With r2SCAN, we obtain for D022 Ni₃Ta a ρ_ph(300 K) in the ab plane of 8.818 uOhm cm, a ρ_c (phonon-limited, 300 K) of 11.67 uOhm cm, a λ_e-ph of 0.158 and an electron mean free path at 300 K of 14.64 nm.
Calculations on RhZrHf₄ [P4/mmm] with r2SCAN yield a ρ_ph(300 K) in the ab plane of 40.20 uOhm cm, a ρ_c (phonon-limited, 300 K) of 86.18 uOhm cm, a λ_e-ph of 0.607 and an electron mean free path at 300 K of 3.011 nm.
With PBEsol, we obtain for Ti₂As [P6̄2m] (remark: doubtful) a ρ_ph(300 K) in the ab plane of 205.1 uOhm cm, a ρ_c (phonon-limited, 300 K) of 288.5 uOhm cm, a λ_e-ph of 1.053 and an electron mean free path at 300 K of 1.468 nm.
Calculations on Ru₂BaGeP [I4mm] with r2SCAN yield a ρ_ph(300 K) in the ab plane of 24.61 uOhm cm, a ρ_c (phonon-limited, 300 K) of 20.26 uOhm cm, a λ_e-ph of 0.260 and an electron mean free path at 300 K of 9.348 nm.
With r2SCAN, we obtain for AlB2-type Ga₂Ba [P6/mmm] a ρ_ph(300 K) in the ab plane of 63.25 uOhm cm, a ρ_c (phonon-limited, 300 K) of 213.9 uOhm cm, a λ_e-ph of 0.520 and an electron mean free path at 300 K of 3.769 nm.
Calculations on BaGa2H2 [P-3m1] with PBEsol (remark: doubtful) yield a ρ_ph(300 K) in the ab plane of 32.93 uOhm cm, a ρ_c (phonon-limited, 300 K) of 41.34 uOhm cm, a λ_e-ph of 0.082 and an electron mean free path at 300 K of 35.24 nm.
With r2SCAN, we obtain for Al₃RhMg₂ [P6₃/mmc] a ρ_ph(300 K) in the ab plane of 20.45 uOhm cm, a ρ_c (phonon-limited, 300 K) of 17.13 uOhm cm, a λ_e-ph of 0.399 and an electron mean free path at 300 K of 8.042 nm.
With PBEsol, we obtain for SnZr₂ [P6₃/mmc] (remark: doubtful) a ρ_ph(300 K) in the ab plane of 62.58 uOhm cm, a ρ_c (phonon-limited, 300 K) of 23.18 uOhm cm, a λ_e-ph of 0.131 and an electron mean free path at 300 K of 10.46 nm.
Calculations on Au₅Ta [P4/mmm] with r2SCAN (remark: doubtful) yield a ρ_ph(300 K) in the ab plane of 11.55 uOhm cm, a ρ_c (phonon-limited, 300 K) of 18.85 uOhm cm and a λ_e-ph of 0.425.
With r2SCAN, we obtain for Al₃NiRu₄Ti₂ [P4mm] a ρ_ph(300 K) in the ab plane of 17.11 uOhm cm, a ρ_c (phonon-limited, 300 K) of 40.73 uOhm cm, a λ_e-ph of 0.265 and an electron mean free path at 300 K of 9.129 nm.
With PBEsol, we obtain for Co3PtSi4 [R3] (on the lattice of Co3NiSi4) a ρ_ph(300 K) in the ab plane of 33.06 uOhm cm, a ρ_c (phonon-limited, 300 K) of 28.74 uOhm cm, a λ_e-ph of 0.313 and an electron mean free path at 300 K of 5.621 nm.
Calculations on RuTiSi [I4mm] with r2SCAN yield a ρ_ph(300 K) in the ab plane of 72.85 uOhm cm, a ρ_c (phonon-limited, 300 K) of 62.38 uOhm cm, a λ_e-ph of 0.546 and an electron mean free path at 300 K of 2.697 nm.
Calculations on NbWGeSi₃ [P4/mmm] with r2SCAN yield a ρ_ph(300 K) in the ab plane of 13.46 uOhm cm, a ρ_c (phonon-limited, 300 K) of 46.47 uOhm cm, a λ_e-ph of 0.200 and an electron mean free path at 300 K of 13.57 nm.
Calculations on PtMg₂Sr [R3m] with r2SCAN yield a ρ_ph(300 K) in the ab plane of 15.89 uOhm cm, a ρ_c (phonon-limited, 300 K) of 31.95 uOhm cm, a λ_e-ph of 0.402 and an electron mean free path at 300 K of 8.218 nm.
With PBEsol, we obtain for Ni₆Ge₂Si [P6̄2m] ((0001) in-plane biaxial strain of +2%) a ρ_ph(300 K) in the ab plane of 15.56 uOhm cm, a ρ_c (phonon-limited, 300 K) of 11.15 uOhm cm, a λ_e-ph of 0.201 and an electron mean free path at 300 K of 12.28 nm.
Calculations on Ga₂AgCa₃ [P4/mmm] with PBEsol yield a ρ_ph(300 K) in the ab plane of 27.32 uOhm cm, a ρ_c (phonon-limited, 300 K) of 35.84 uOhm cm, a λ_e-ph of 0.794 and an electron mean free path at 300 K of 5.967 nm.
Calculations on RhRuSrAs₂ [I4̄m2] with r2SCAN yield a ρ_ph(300 K) in the ab plane of 34.74 uOhm cm, a ρ_c (phonon-limited, 300 K) of 76.96 uOhm cm, a λ_e-ph of 0.400 and an electron mean free path at 300 K of 5.574 nm.
Calculations on Zn₃Ni₂Y [P6/mmm] with r2SCAN yield a ρ_ph(300 K) in the ab plane of 18.00 uOhm cm, a ρ_c (phonon-limited, 300 K) of 8.122 uOhm cm, a λ_e-ph of 0.375 and an electron mean free path at 300 K of 7.779 nm.
With r2SCAN, we obtain for Sc₂GeS [R3̄m] a ρ_ph(300 K) in the ab plane of 24.44 uOhm cm, a ρ_c (phonon-limited, 300 K) of 29.72 uOhm cm, a λ_e-ph of 0.173 and an electron mean free path at 300 K of 14.01 nm.
Calculations on NbTa₂Hf₃C₆ [P3̄m1] (with the lattice vectors of Ti₃Ta₂NbC₆) with PBEsol yield a ρ_ph(300 K) in the ab plane of 11.63 uOhm cm, a ρ_c (phonon-limited, 300 K) of 10.48 uOhm cm, a λ_e-ph of 0.427 and an electron mean free path at 300 K of 9.545 nm.
Calculations on HfYN₂ [R3̄m] with r2SCAN yield a ρ_ph(300 K) in the ab plane of 12.78 uOhm cm, a ρ_c (phonon-limited, 300 K) of 11.33 uOhm cm, a λ_e-ph of 0.443 and an electron mean free path at 300 K of 10.02 nm.
With r2SCAN, we obtain for PdAuIn4 [P4/mmm] a ρ_ph(300 K) in the ab plane of 6.675 uOhm cm, a ρ_c (phonon-limited, 300 K) of 7.219 uOhm cm, a λ_e-ph of 0.354 and an electron mean free path at 300 K of 16.36 nm.
Calculations on C40 VSi₂ [P6₂22] with PBEsol yield a ρ_ph(300 K) in the ab plane of 61.81 uOhm cm, a ρ_c (phonon-limited, 300 K) of 32.59 uOhm cm, a λ_e-ph of 0.369 and an electron mean free path at 300 K of 4.234 nm. Experiment gives VSi2 (P6222) a resistivity of 59.6 μΩ cm (CrSi2 type, single crystal, in the basal plane, 298 K) and a resistivity of 34.1 μΩ cm (CrSi2 type, single crystal, along c, 298 K).
With r2SCAN, we obtain for Al₂CuIr [P6₃mc] a ρ_ph(300 K) in the ab plane of 12.30 uOhm cm, a ρ_c (phonon-limited, 300 K) of 18.92 uOhm cm, a λ_e-ph of 0.433 and an electron mean free path at 300 K of 8.537 nm.